DFT results

We ran HSE06 on cubic FeGaSn in F-43m, no. 216 (remark: not the ground state; doubtful) and found that its volume is 17.1 Å³ per atom.